DFT results

InZnF4 in P1 was studied in r²SCAN, where its electron DOS effective mass equals 1.3 m0, its electron effective density of states (Nc) at 300 K equals 3.7e+19 cm^-3, its energy separation to the next conduction band equals 2.43 eV, its effective mass (holes) equals 3.8 m0, its hole DOS effective mass equals 6.2 m0 and its effective density of states at the valence band edge at 300 K equals 3.8e+20 cm^-3.

Within r²SCAN, FrHS2O7 in P-1 is found to have an electron DOS effective mass of 0.53 m0, an electron effective density of states (Nc) at 300 K of 9.8e+18 cm^-3, an energy separation to the next conduction band of 1.22 eV, an effective mass (holes) of 13 m0, a hole DOS effective mass of 12 m0 and an effective density of states at the valence band edge at 300 K of 1.1e+21 cm^-3.

Cd2BiNa3O6 in C2/m was studied in r²SCAN, where its electron DOS effective mass equals 0.34 m0, its electron effective density of states (Nc) at 300 K equals 5e+18 cm^-3, its energy separation to the next conduction band equals 3.45 eV, its effective mass (holes) equals 5.4 m0, its hole DOS effective mass equals 11 m0 and its effective density of states at the valence band edge at 300 K equals 9.2e+20 cm^-3.

Ba4SbAsO in Cmcm was studied in r2SCAN+rVV10, where its electron DOS effective mass equals 0.31 m0, its electron effective density of states (Nc) at 300 K equals 4.4e+18 cm^-3, its energy separation to the next conduction band equals 0.45 eV, its effective mass (holes) equals 0.42 m0, its hole DOS effective mass equals 0.92 m0 and its effective density of states at the valence band edge at 300 K equals 2.2e+19 cm^-3.

Al2BaSi3O4N4 in Cmc21 was studied in r²SCAN, where its electron DOS effective mass equals 0.59 m0, its electron effective density of states (Nc) at 300 K equals 1.1e+19 cm^-3, its energy separation to the next conduction band equals 1.19 eV, its effective mass (holes) equals 3.0 m0, its hole DOS effective mass equals 5.7 m0 and its effective density of states at the valence band edge at 300 K equals 3.5e+20 cm^-3.

Within r2SCAN+rVV10, Sn2Se3 in Cc is found to have an electron DOS effective mass of 1.9 m0, an electron effective density of states (Nc) at 300 K of 6.6e+19 cm^-3, an energy separation to the next conduction band of 0.15 eV, an effective mass (holes) of 0.68 m0, a hole DOS effective mass of 1.4 m0 and an effective density of states at the valence band edge at 300 K of 4e+19 cm^-3.

AuAsOSe in P21 was studied in r²SCAN, where its electron DOS effective mass equals 3.7 m0, its electron effective density of states (Nc) at 300 K equals 1.8e+20 cm^-3, its energy separation to the next conduction band equals 0.00 eV, its effective mass (holes) equals 1.8 m0, its hole DOS effective mass equals 2.9 m0 and its effective density of states at the valence band edge at 300 K equals 1.3e+20 cm^-3.

FrCeCuS3 in Cmcm was studied in r2SCAN+rVV10, where its electron DOS effective mass equals 16 m0, its electron effective density of states (Nc) at 300 K equals 1.7e+21 cm^-3, its energy separation to the next conduction band equals 0.00 eV, its effective mass (holes) equals 2.0 m0, its hole DOS effective mass equals 2.4 m0 and its effective density of states at the valence band edge at 300 K equals 9.4e+19 cm^-3.

Within r2SCAN+rVV10, AgCs5O2Se in P4/mmm is found to have an electron DOS effective mass of 2.1 m0, an electron effective density of states (Nc) at 300 K of 7.7e+19 cm^-3, an energy separation to the next conduction band of 1.20 eV, an effective mass (holes) of 1.9 m0, a hole DOS effective mass of 7.1 m0 and an effective density of states at the valence band edge at 300 K of 4.7e+20 cm^-3.

Within r2SCAN+U, PuNiYO6 in P-31c is found to have an electron DOS effective mass of 10 m0, an electron effective density of states (Nc) at 300 K of 8e+20 cm^-3, a ΔE to next CB (same spin) of 0.03 eV, an effective mass (holes) of 14 m0, a hole DOS effective mass of 16 m0 and an effective density of states at the valence band edge at 300 K of 1.6e+21 cm^-3.

Within r2SCAN+rVV10, RbCsSiOSeS in C2/m is found to have an electron DOS effective mass of 0.39 m0, an electron effective density of states (Nc) at 300 K of 6e+18 cm^-3, an energy separation to the next conduction band of 1.06 eV, an effective mass (holes) of 7.5 m0, a hole DOS effective mass of 12 m0 and an effective density of states at the valence band edge at 300 K of 1e+21 cm^-3.

Within r2SCAN+U, WNa2F7 in C2/c is found to have an electron DOS effective mass of 22 m0, an electron effective density of states (Nc) at 300 K of 2.6e+21 cm^-3, a ΔE to next CB (same spin) of 0.63 eV, a hole DOS effective mass of 28 m0 and an effective density of states at the valence band edge at 300 K of 3.7e+21 cm^-3.

NbI2F2 in Immm was studied in r2SCAN+rVV10, where its electron DOS effective mass equals 5.8 m0, its electron effective density of states (Nc) at 300 K equals 3.5e+20 cm^-3, its energy separation to the next conduction band equals 0.15 eV, its effective mass (holes) equals 2.9 m0, its hole DOS effective mass equals 7.0 m0 and its effective density of states at the valence band edge at 300 K equals 4.7e+20 cm^-3.

CsMg4SbAs2 in P4/mmm was studied in r2SCAN+rVV10, where its electron DOS effective mass equals 0.47 m0, its electron effective density of states (Nc) at 300 K equals 8.1e+18 cm^-3, its energy separation to the next conduction band equals 0.78 eV, its effective mass (holes) equals 1.4 m0, its hole DOS effective mass equals 3.0 m0 and its effective density of states at the valence band edge at 300 K equals 1.3e+20 cm^-3.

Within r²SCAN, Sr5Ta4O15 in P-3m1 is found to have an electron DOS effective mass of 1.3 m0, an electron effective density of states (Nc) at 300 K of 3.9e+19 cm^-3, an energy separation to the next conduction band of 0.03 eV, an effective mass (holes) of 2.3 m0, a hole DOS effective mass of 2.2 m0 and an effective density of states at the valence band edge at 300 K of 7.9e+19 cm^-3.

GaInZnSe2S2 in C2 was studied in r²SCAN, where its electron DOS effective mass equals 0.20 m0, its electron effective density of states (Nc) at 300 K equals 2.3e+18 cm^-3, its energy separation to the next conduction band equals 1.38 eV, its effective mass (holes) equals 0.86 m0, its hole DOS effective mass equals 1.2 m0 and its effective density of states at the valence band edge at 300 K equals 3.2e+19 cm^-3.

Within r²SCAN, CaNa6O4 in P63mc is found to have an electron DOS effective mass of 0.42 m0, an electron effective density of states (Nc) at 300 K of 6.8e+18 cm^-3, an energy separation to the next conduction band of 2.63 eV, an effective mass (holes) of 13 m0, a hole DOS effective mass of 23 m0 and an effective density of states at the valence band edge at 300 K of 2.8e+21 cm^-3.

Be3K2Se4 in P2/c was studied in r²SCAN, where its electron DOS effective mass equals 0.47 m0, its electron effective density of states (Nc) at 300 K equals 8e+18 cm^-3, its energy separation to the next conduction band equals 0.44 eV, its effective mass (holes) equals 1.4 m0, its hole DOS effective mass equals 3.2 m0 and its effective density of states at the valence band edge at 300 K equals 1.4e+20 cm^-3.

NbRhCa2O6 in P21/c was studied in r²SCAN, where its electron DOS effective mass equals 1.4 m0, its electron effective density of states (Nc) at 300 K equals 4.1e+19 cm^-3, its energy separation to the next conduction band equals 0.00 eV, its effective mass (holes) equals 4.4 m0, its hole DOS effective mass equals 13 m0 and its effective density of states at the valence band edge at 300 K equals 1.1e+21 cm^-3.

Within r2SCAN+rVV10, InZnBr3 in P1 is found to have an electron DOS effective mass of 1.1 m0, an electron effective density of states (Nc) at 300 K of 2.9e+19 cm^-3, an energy separation to the next conduction band of 0.06 eV, an effective mass (holes) of 2.5 m0, a hole DOS effective mass of 3.6 m0 and an effective density of states at the valence band edge at 300 K of 1.7e+20 cm^-3.

Fe2PbCl8 in C2/m was studied in r2SCAN+U+rVV10, where its electron DOS effective mass equals 16 m0, its electron effective density of states (Nc) at 300 K equals 1.6e+21 cm^-3, its ΔE to next CB (same spin) equals 0.00 eV, its effective mass (holes) equals 4.0 m0, its hole DOS effective mass equals 7.6 m0 and its effective density of states at the valence band edge at 300 K equals 5.2e+20 cm^-3.

KEuN4H8 in C2/c was studied in r²SCAN, where its electron DOS effective mass equals 5.5 m0, its electron effective density of states (Nc) at 300 K equals 3.2e+20 cm^-3, its ΔE to next CB (same spin) equals 0.02 eV, its ΔE from CBM to opposite-spin CBM equals 2.40 eV, its effective mass (holes) equals 10 m0 and its hole DOS effective mass equals 5.5 m0.

Ba2PuO10P2 in C2/m was studied in r²SCAN, where its electron DOS effective mass equals 10 m0, its electron effective density of states (Nc) at 300 K equals 8.4e+20 cm^-3, its ΔE to next CB (same spin) equals 0.06 eV, its ΔE from CBM to opposite-spin CBM equals 0.32 eV, its effective mass (holes) equals 8.1 m0 and its hole DOS effective mass equals 6.4 m0.

IrInSe3 in R-3 was studied in r²SCAN, where its electron DOS effective mass equals 1.4 m0, its electron effective density of states (Nc) at 300 K equals 4.1e+19 cm^-3, its energy separation to the next conduction band equals 0.45 eV, its effective mass (holes) equals 1.1 m0, its hole DOS effective mass equals 4.2 m0 and its effective density of states at the valence band edge at 300 K equals 2.2e+20 cm^-3.